Calculated properties

At the DFT (PBE) level, BaBPF10 (P-62m, No. 189) ((0001) plane strained biaxially by +1.5%) shows a volume of 16 Å³ per atom.